[DFT (r2SCAN)] (0001)-oriented fluorinated α-Al2O3 with a bridging-F coverage of 15.3 nm⁻², recoil ejection of O from the surface, O bound to the surface by 4 O-Al bonds and 2.07 Å lower than the top atom of the slab, kicked 50° off the outward normal along a random unobstructed azimuth, 1.37 nm² lateral cell, 0 K (remark: on a coarse k-mesh that may miss the band edges): computed band gap of the slab (before the kick) = 7.76 eV
[DFT (r2SCAN)] initially bare Si(100), with buckled dimers (p(2×2)), then modified (added HBr: 3.4 per nm²), recoil ejection of SiBr from the surface, kick along the outward normal to the group SiBr as a whole, which has 3 Si-Si bonds to the surface and whose Si lies 2.07 Å below the highest atom, 1.18 nm² cell at 0 K (remark: on a coarse k-mesh that may miss the band edges): computed band gap of the slab (before the kick) = 1.64 eV